Calculated properties

crystal, space group, system, theory, remark, result
In2TeS4, "I4/m, no. 87", -, DFT-r2SCAN, -, cell parameter a 7.419 angstrom; unit-cell edge length c 6.797 angstrom; calculated density 4.309 g/cm³; average nearest-neighbor distance 2.529 angstrom; shortest nearest-neighbor distance 2.499 angstrom
GeSi8C3, "Pmm2, no. 25", -, DFT (LDA), -, electronic DOS in a window of about ±0.4 eV centered on the Fermi energy 0.105 states/eV per atom
Hf2CoCu3Al2, "P3m1, no. 156", "neutral copper vacancy (next to 3 Al, 1 Co, 3 Cu and 4 Hf), relative to the pure elements, supercell of 32 atoms", DFT-HSE06, doubtful: it includes the strain energy of another functional's geometry, E_form 1.45 eV
Ca2Mg4Zn (0001), "R-3m, no. 166", 22.2-Å-thick slab, HSEsol, doubtful: it includes the strain energy of another functional's geometry, γ_surf 0.66 J/m²
Sc2Rh5GaB2, "P4/mbm, no. 127", "substitutional carbon impurity at the boron site, site fraction 1/8", DFT-PBEsol, -, electronic DOS in a window of about ±0.4 eV centered on the Fermi energy 0.285 states/eV per atom
KNa2AsI6, "R3, no. 146", "substitutional zinc impurity at the arsenic site, site fraction 1/4", DFT-PBEsol, -, net μ_spin per cell 1 μ_B; largest on-site spin moment 0.094 μ_B
TiIrGe, "P-6m2, no. 187", -, mBEEF, -, V/N 14.6 A^3/atom
LaRuCoB2 (100), "I-4m2, no. 119", 9.4-Å-thick slab, BEEF-vdW, -, WF 4.19 eV